| compound | symmetry | case | method | remark | result | experiment |
|---|---|---|---|---|---|---|
| MgAg3Au | Cmcm | - | r²SCAN | - | field gradient Vzz (Au) -11.5 ×10²¹ V/m²; field gradient's asymmetry (Au) 0.04 | - |
| DyOF | R-3m | oxygen on the fluorine site, in the growth that favours it most | r2SCAN with HSE06 band edges | - | formation energy with Fermi level at valence band top (charge 0) 1.54 eV | - |
| Bi2(SeO3)3 | P21/c | - | r²SCAN | - | hole Frohlich coupling 11.7 | - |
| La2Ti2O7 | P21 | on the r2SCAN structure | evGW0 | - | calculated least direct gap 5.08 eV | band gap 3.8 eV (monoclinic perovskite) |
| Mg2RhIr5B2 | P4/mbm | - | r²SCAN | - | Neel temperature 79 K; mean field temperature 208 K; Curie Weiss temperature 186 K | - |
| BiTeBr/WSe2 heterobilayer | - | - | r2SCAN+rVV10 with HSE06 band edges | unreliable, as it has next to no gap; this method failed a lab check: barrier for holes | hole barrier from the lower sheet into the upper 1.620 eV | - |
| Sr2RhIr2 | Immm | - | r²SCAN | - | field gradient's asymmetry (Rh) 0.38 | - |
| FeRuIr2 | P4/mmm | - | r²SCAN | - | field gradient Vzz (Ir) 5.00 ×10²¹ V/m²; field gradient's asymmetry (Ir) 0.00; quadrupole coupling size (Ir) 98.7 MHz; highest NQR line (Ir) 49.3 MHz | - |